(110)-oriented Zr5AgIn2 surface in Cmmm; DFT-r2SCAN; surface energy 1.5 J/m2
Li10Lu10O19 in Imm2; DFT-r2SCAN; shear modulus 62 GPa; Young's modulus 157 GPa
Li3TaTe4 in I-42m; r²SCAN+rVV10; energy of formation -0.7 eV/atom
Y3InSe6 in Cmc2_1; r²SCAN+rVV10; energy of formation -1.8 eV/atom
Er7Os4Ag3 in P4/mmm, neutral Os vacancy; DFT-r2SCAN (remark: 4f moments left out); change of the net moment by a vacancy 0.00 μB
ThPa2Te9 in P2_1/c; optB86b-vdW; density 7.57 g/cm³; energy above competing phases 1 meV/atom; states at Fermi level 0.26 per eV per atom
Mg2NBr in Pna2_1, substitutional Li impurity at the Mg site; r²SCAN, against HSE06's band edges; defect's acceptor level, above the valence-band top 1.71 eV; defect's deepest level, from the nearer band edge 1.46 eV
Ca3Sn2O7 in Pnma; DFT-r2SCAN; volume 13 Å³/atom
Ru2Pt in R-3m; DFT-r2SCAN; net moment 0.0 μB/atom
Ba2Ge3SiO10 in C2/m; HSE06 with spin-orbit coupling where it matters, over all directions; mean electron mass 0.36 m_e
Be4AlSi2C4N in P3m1, (01-12) surface; DFT-r2SCAN (remark: may be polar); surface energy 2.5 J/m2
(0001)-oriented Ag2MnCrSe4 surface in R3m, slab: large; RPBE; adsorption energy of H by RPBE 0.23 eV
K3Au4Te4 in Pbam; DFT-r2SCAN; theoretical band gap 0.0 eV
(100)-oriented LaNi2In2 surface in C2/m, NSP calculation; DFT-PBEsol; surface energy 1.1 J/m2
Cs3ZrNbAs4 in P2_12_12_1; DFT-r2SCAN; bulk modulus 15 GPa
(11-22)-oriented Rh5Ge3 surface in P6_3/mcm; DFT-r2SCAN; surface energy 1.4 J/m2